Compound	Space group	Case	Method	Remark	Result
monoclinic W3Mo4	C2/m, monoclinic	-	EAM (force field)	-	lowest ω_opt(Γ) (< 0 if imaginary) 95.55 cm-1
hexagonal Mg2Ag3In3	P-6m2, hexagonal	neutral Ag interstitial, 24-atom supercell	PBEsol	doubtful	electronic density of states near the Fermi level (within about 0.4 eV) 0.347 states/eV per atom